Computed values

Formula & Space group & Case & Functional & Mean electron mass [m_e] \\
\hline
ScInPbCl$_{6}$ & P312, No. 149 & lattice parameters set to ScInPbBr$_{6}$ values & WC & 2.66 \\